Simulation summary

Calculations on a dilute Fe solute in Hf2N (dihafnium nitride) (P4_2/mnm) with r2SCAN yield a ΔH_sol(Fe) of 2.05 eV, a heat of solution of iron at its solubility limit of 2.37 eV and a volume change per Fe solute atom of 13.1 Å3.

Calculations on a neutral missing gallium atom (v_Ga) in GaO (gallium monoxide) (Pbca) with r2SCAN yield a M_tot(with vacancy) − M_tot(pristine) of 0.00 μB.

Calculations on Mg24Zn7MnTe32 (P-43m) with HSE06 yield a calculated E_gap of 2.80 eV.

Calculations on TaRu3H (Pm-3m) with r2SCAN yield an average volume per atom of 12.0 Å³ per atom.